Calculated properties

When Sr₃Ga₂SnSi [Imm2] (+0.75% shear strain between [001] and [100]) is calculated with r2SCAN+rVV10+SOC, the density of states within about 0.2 eV of the Fermi energy is 0.277 states/eV per atom, the elastic strain energy is 0.158 meV per atom and the stress in shear is 0.235 GPa.
We ran r2SCAN meta-GGA on In₄N₃P [P3m1] and found that its density of states within about 0.2 eV of the Fermi energy is 0.076 states/eV per atom.
When Mg₂Co₃Ga [R3̄m] (+2% biaxial strain in the (0001) plane, other dimensions held) is calculated with AM05, the density of states within about 0.2 eV of the Fermi energy is 0.991 states/eV per atom, the spin polarisation near the Fermi level is -58.46 % and the largest atomic spin magnetic moment is 1.342 μ_B.
When Mo₂N (dimolybdenum nitride) [P3̄1m] (on the lattice of Nb2N) is calculated with DFT-LDA, the density of states within about 0.2 eV of the Fermi energy is 0.673 states/eV per atom.
When ZrIn₃ [I4/mmm] (+2.4% biaxial strain in the (001) plane, other dimensions held) is calculated with DFT (PBEsol), the density of states within about 0.2 eV of the Fermi energy is 0.411 states/eV per atom, the avg. Fermi velocity vF is 5.689 10⁵ m/s, the elastic strain energy is 16.46 meV per atom and the direction-averaged in-plane stress σip (positive for tension) is 4.653 GPa.
We ran HSE06 hybrid DFT on Zr2AgAl [Pmmm] and found that its density of states within about 0.2 eV of the Fermi energy is 0.565 states/eV per atom and its avg. Fermi velocity vF is 5.097 10⁵ m/s.
We ran DFT (PBEsol) on Y2RhGe [Amm2] (on the lattice of Y2AuGe) and found that its density of states within about 0.2 eV of the Fermi energy is 0.806 states/eV per atom and its avg. Fermi velocity vF is 2.918 10⁵ m/s.
When BaSr₃Zn₂ [P4mm] (+2% uniaxial strain along [001], other dimensions held) is calculated with r2SCAN+SOC, the density of states within about 0.2 eV of the Fermi energy is 0.825 states/eV per atom, the elastic strain energy is 1.655 meV per atom and the uniaxial stress σ (positive in tension) is 0.641 GPa.
We ran PBEsol+SOC on NbWSe₃Te [P3m1] and found that its density of states within about 0.2 eV of the Fermi energy is 0.619 states/eV per atom.
We ran DFT (PBEsol) on TiCrC₂ [R3m] (on the lattice of TiMoC2) and found that its density of states within about 0.2 eV of the Fermi energy is 0.113 states/eV per atom.
We ran DFT (PBEsol) on MgTiCuPt [F-43m] and found that its density of states within about 0.2 eV of the Fermi energy is 0.798 states/eV per atom, its avg. Fermi velocity vF is 3.134 10⁵ m/s, its GH is 51.47 GPa, its E_Hill is 138.0 GPa, its unscreened plasma energy averaged over polarisation directions is 3.924 eV and its ⟨ρλ⟩ (orientational average) is 10.74 10⁻¹⁶ Ω m².
We ran DFT (PBEsol) on AgCuIn [I4mm] (-1.5% biaxial strain in the (100) plane) and found that its density of states within about 0.2 eV of the Fermi energy is 0.260 states/eV per atom, its avg. Fermi velocity vF is 11.63 10⁵ m/s, its elastic strain energy is 0.875 meV per atom and its direction-averaged in-plane stress σip (positive for tension) is -0.676 GPa.